First-principles data

Crystal, Symmetry, Method, Result
Li₃MgZrNb₃W₄O₂₄, R3, r2SCAN, piezoelectric coefficient e33 along the direction of its maximum 5.50 C m⁻²; maximum longitudinal piezoelectric coefficient d33 65.7 pC/N; largest g33 over all crystal orientations 89.4 mV m/N; max. piezoelectric shear coefficient d_shear 133.2 pC/N; hydrostatic piezoelectric coefficient dh 9.0 pC/N; max. k_t² 39.1 %
AlO(OH), R3m, PBEsol, piezoelectric coefficient e33 along the direction of its maximum 5.36 C m⁻²; maximum longitudinal piezoelectric coefficient d33 18.8 pC/N; largest g33 over all crystal orientations 80.5 mV m/N; max. piezoelectric shear coefficient d_shear 13.2 pC/N; hydrostatic piezoelectric coefficient dh 21.6 pC/N; max. k_t² 44.0 %
Mn2TeS, Pmn21, r2SCAN+rVV10, "piezoelectric coefficient e33 along the direction of its maximum 0.36 C m⁻²; maximum longitudinal piezoelectric coefficient d33 10.5 pC/N; max. piezoelectric shear coefficient d_shear 10.2 pC/N; hydrostatic piezoelectric coefficient dh 3.8 pC/N; lowest principal piezoelectric d coefficient (E ∥ polar axis) -4.6 pC/N; max. clamped-film piezoelectric constant e31,f 0.22 C m⁻²"
NaBeB₃O₆, Pna2₁, r2SCAN, "piezoelectric coefficient e33 along the direction of its maximum 0.46 C m⁻²; largest g33 over all crystal orientations 393.6 mV m/N; hydrostatic piezoelectric coefficient dh 20.4 pC/N; max. k_t² 10.7 %; maximum thickness-shear electromechanical coupling coefficient k² 6.3 %; max. clamped-film piezoelectric constant e31,f 0.68 C m⁻²"